First-principles data

Within HSE06 with spin–orbit coupling, In0.6875Al0.3125As0.75Sb0.25/Al0.75Ga0.25Sb on GaSb(001) is found to have an electron barrier from In0.6875Al0.3125As0.75Sb0.25 into Al0.75Ga0.25Sb of 0.933 eV, a hole barrier from In0.6875Al0.3125As0.75Sb0.25 into Al0.75Ga0.25Sb of -0.188 eV, a computed bandgap of In0.6875Al0.3125As0.75Sb0.25 of 0.605 eV and a computed bandgap of Al0.75Ga0.25Sb of 1.350 eV. Within HSE06 with spin–orbit coupling, a Mg0.9375Zn0.0625S/ZnS0.1875Se0.6875Te0.125 heterostructure on a (001) GaAs substrate is found to have an electron barrier from Mg0.9375Zn0.0625S into ZnS0.1875Se0.6875Te0.125 of -0.490 eV, a hole barrier from Mg0.9375Zn0.0625S into ZnS0.1875Se0.6875Te0.125 of -1.751 eV, a computed bandgap of Mg0.9375Zn0.0625S of 4.382 eV and a computed bandgap of ZnS0.1875Se0.6875Te0.125 of 2.141 eV.